DFT results

SCAN+rVV10 predicts that a sheet of NbSnS2Se2 (C2/m) (1 layer) has an electron work function of 5.58 eV.
r²SCAN+SOC predicts that Hf5MoSi4 (P4/m) has a D(E) averaged from about 0.4 eV below to about 0.4 eV above EF of 0.434 states/eV per atom.
rev-vdW-DF2 predicts that the (001) surface of HfAg (P4/nmm) (19.6 Å film) has an electron work function of 4.26 eV.
r²SCAN+D4 predicts that neutral gallium on the indium site (Ga_In) in InGaTe₃ (P1) (30-atom supercell, referenced to the pure elements) has a defect formation energy of 0.14 eV.
DFT-PBEsol gives ordered Hf₁.₅Zr₀.₅Fe₂Cu (P1) a D(E) averaged from about 0.4 eV below to about 0.4 eV above EF of 1.073 states/eV per atom and a ΔE_mix vs. C2/c Zr₂Fe₂Cu and C2/c Hf₂Fe₂Cu of 0.389 meV per atom.
DFT-HSE06 predicts that the (010) surface of Nb₈Fe (Fmmm) (film thickness 19.4 Å) has a calculated VBM–CBM gap of 0.00 eV.
DFT-PBEsol gives In substituting for Pd (next to 7 Al, 1 Hf and 6 Pd) in HfPd3Al2 (P-3m1) (1 in 18) a D(E) averaged from about 0.4 eV below to about 0.4 eV above EF of 0.466 states/eV per atom.
DFT-r2SCAN gives ordered Zr₂.₅Ti₁.₅PdAu (Imm2) a formation energy per atom of -0.43 eV per atom.